Calculated properties

When AlCp adsorbed on Al/Cu-terminated η2-CuAl(001) (axes b < c < a) is calculated with optB88-vdW//rev-vdW-DF2 (remark: the same calculation in rev-vdW-DF2 missed its lab check on binding energies), the harmonic free energy of adsorption at 10 Pa (200 °C) is -0.18 eV, the harmonic free energy of adsorption at 10 Pa (300 °C) is 0.05 eV and the harmonic free energy of adsorption at 10 Pa (400 °C) is 0.27 eV.
We ran rev-vdW-DF2 on a single Ge adatom on bare tetragonal W2N(001), of the β-Mo2N type (remark: the surface is metastable, as it has a lower form) and found that its distance to the nearest W atom (at its lowest site) is 2.64 Å, its height above the clean surface's outermost atom (at its lowest site) is 1.39 Å, its Bader charge (at its lowest site) is -0.35 e and its magnitude of its Hirshfeld spin moment (at its lowest site) is 0.00 μB.
When a Ga atom (with a share of the trapped electrons; neighbours O at 1.89, 1.89 and 1.95 Å; nearest metal In at 2.88 Å; 1.5 Å from the defect) at an O vacancy (charge 0; the missing O was bonded to 3 In and 1 Ga; nearest metals Ga at 1.5 Å, In at 2.2 Å, In at 2.2 Å, In at 2.8 Å and In at 3.6 Å) in a-InGaZnO (In:Ga:Zn = 10:1:1) is calculated with LAK on r2SCAN geometries (remark: such values missed their lab check; a learned potential made the glass; the structure isn't a minimum in HSE06; includes a lasting rearrangement of the glass; the sign means little, as η is near 1), the quadrupole coupling C_Q of ⁷¹Ga is -16.7 MHz and the field-gradient asymmetry η is 0.99.
We ran r2SCAN+rVV10 on the reaction N-H* + SiH3(NEt2) → N-SiH3* + HNEt2 (first ligand exchange) on (0001)-oriented beta-Si3N4 with surface concentrations of 6.0 NH2/nm2 and 6.0 NH/nm2 (1.50 nm² supercell) and found that its highest occupied level of the slab (before the step, relative to vacuum) is -4.24 eV, its lowest unoccupied level of the slab (before the step, relative to vacuum) is -0.54 eV and its change in the cell's outward dipole (at the transition state, from the surface before the step) is -0.09 e Å.
We ran ωB97X-D3(BJ) on gas-phase ligand exchange between B(CH3)3 and GeH4 to form BH(CH3)2 and GeH3CH3 and found that its B-H distance (new bond in the first product) is 1.21 Å, its B-H Mayer bond order (new bond in the first product) is 0.98, its Hirshfeld charge on the B in the first product is 0.19 e, its Ge-C distance (new bond in the second product) is 1.95 Å, its Ge-C Mayer bond order (new bond in the second product) is 1.06 and its Hirshfeld charge on the Ge in the second product is 0.28 e.
When the (Sr_Hf–H_i) defect complex in ferroelectric orthorhombic HfO2 (q = 0, S = 1/2, approximately C1 symmetry) is calculated with HSE (remark: this charge is never the stable one; the electron may be partly the host's own), the net spin on all the H atoms is 0.00 electrons, the net spin on all the Hf atoms is -0.02 electrons, the net spin on all the O atoms is 1.00 electrons and the net spin on all the Sr atoms is 0.02 electrons.
When near-interfacial O_i defect in an a-Al2O3/a-In3GaZn2O8 stack (in a-In3GaZn2O8 2.4 Å from interface 1, nearest neighbours 2 Ga + 1 O when q = +2, 2 Ga + 1 Zn when q = -2) is calculated with HISS (remark: one site in one model; the defect moves or rebonds away from this site; not converged with the cell's size; the same calculation in HSE06 missed its lab check), the effective correlation energy U (charge +1) is 0.90 eV.
When the aqueous-phase oxidation of SiH2(GeH3)-GeH3 (a cluster representing SiGe) at the Si-Ge bond by the HO2⁻ ion (no additional explicit water molecules, 1 M etchant, stepwise oxidation) is calculated with ωB97M-V/SMD//B3LYP-D4 (remark: this method missed its lab check; no saddle was found, so a constrained structure stands in for it; with so few waters the separated reactants lie too high, so the etchant seems too reactive), the electronic energy of the first transition state relative to the separated reactants (Si-O forms) is -11.3 kJ/mol.
When gaseous tBuCl (name: tert-butyl chloride) is calculated with binary-encounter-Bethe (BEB) theory on G0W0 levels//ωB97X-D3(BJ) (remark: not checked against measurements), the electron-impact ionization rate coefficient (Maxwellian electrons, kT = 2 eV) is 2.4e-16 m³/s, the electron-impact ionization rate coefficient (Maxwellian electrons, kT = 3 eV) is 2.4e-15 m³/s, the electron-impact ionization rate coefficient (Maxwellian electrons, kT = 5 eV) is 1.8e-14 m³/s and the electron-impact ionization rate coefficient (Maxwellian electrons, kT = 10 eV) is 1e-13 m³/s.
We ran r2SCAN+rVV10 on the band of the bend of CH bonded to two C and Ru (mixed with the C-C stretch of CH bonded to two C and Ru; the 3rd highest in wavenumber of 5 such; 2 modes per cell) at the reacting site before the step O-Ru(C5H5)* + H2O + H2O → O-Ru(OH)* + CpH + H2O (earlier: RuCp2 binds at O-H and loses Cp as CpH) on alpha-cristobalite SiO2 (101) surface carrying 4.9 × 10¹⁴ single silanols/cm² (cell area 1.6 nm²) (remark: such values missed their lab check in r2SCAN+rVV10) and found that its harmonic wavenumber of the band's lowest mode is 1052 cm-1 and its harmonic wavenumber of the band's highest mode is 1057 cm-1.
When Al(Me-amd)(C2H5) on the Al-terminated NiAl(100) surface (Me-amd: N,N'-dimethylacetamidinate) is calculated with RPBE//rev-vdW-DF2 (remark: the same calculation in rev-vdW-DF2 missed its lab check), the formation energy (against Al(s), CH4(g), NH3(g) and H2(g)) is 4.70 eV.
We ran LAK ΔSCF on r2SCAN geometries on a Ga atom (neighbours O at 1.85, 1.87, 1.92, 1.96 and 2.07 Å; nearest metal Ga at 2.89 Å) in amorphous Ga-Zn oxide (Ga:Zn = 5:1) (defect-free, quenched sample 6) (remark: not checked against measurements; a learned potential made the glass) and found that its core-level Ga 2p binding-energy shift (relative to its element's mean in the defect-free film) is -0.37 eV.
We ran HSE on As on N's site next to Ca on Ga's site in wurtzite GaN (space group P63mc) (charge 0, spin 1/2, about C3v symmetry, nucleus: Ga with 4 N at 1.94 to 1.95 Å, 4.52 Å from the atom with the most spin, mean of 6 alike) and found that its quadrupole coupling eQVzz/h of ⁶⁹Ga is 3.34 MHz, its field-gradient asymmetry η is 0.25, its net spin on the atom (in its Voronoi cell) is 0.001 electrons, its net p spin on the atom (in its PAW sphere) is 0.001 electrons and its net d spin on the atom (in its PAW sphere) is 0.001 electrons.
We ran r2SCAN molecular dynamics on the recoil ejection of SiH from the surface of H/Si0.5Ge0.5(100)-(2×1) at a coverage of 1 H per dimer atom (kick 50° from the outward normal at a random open azimuth to the group SiH as a whole, which has 3 Si-Ge bonds to the surface and whose Si lies 1.47 Å below the highest atom, 1.22 nm² cell at 0 K, one trajectory after a recoil of 8.626 eV, the departing fragment being the kicked atoms with any ligands that hung on them, less any that have broken away) and found that its force pulling the departing fragment back (at 10.83 fs) is 1.85 eV/Å, its force pulling the departing fragment back (at 23.6 fs) is 2.38 eV/Å, its force pulling the departing fragment back (at 40.92 fs) is 1.44 eV/Å, its force pulling the departing fragment back (at 62.96 fs) is -0.35 eV/Å, its force pulling the departing fragment back (at 86.08 fs) is 0.90 eV/Å and its force pulling the departing fragment back (at 110.96 fs) is 1.03 eV/Å.
We ran PBEsol ΔSCF on r2SCAN+rVV10 geometries on a C atom (bonded to H, 2 C and Ru; C-C 1.49 to 1.50 Å, C-Ru 2.16 Å) of intact adsorbed RuCp2 on clean Rh(111) surface (θ = 1.01 nm⁻²) (remark: its lab check passed, but had no case like this; partly dissociated, with a bond stretched by over 18%; at best metastable, as a reacted form is lower) and found that its core-level C 1s binding energy (from the Fermi level, calibrated to one measured line) is 283.83 eV.
We ran r2SCAN with semicore states on an O atom (bonded to 1 Ga and 3 Zn at 1.86 to 2.11 Å) in amorphous Ga-Zn-O with Ga:Zn = 1:5 (undefected host, quenched structure no. 3) (remark: such values missed their lab check; a learned potential made the glass) and found that its quadrupole coupling C_Q of ¹⁷O is -2.27 MHz.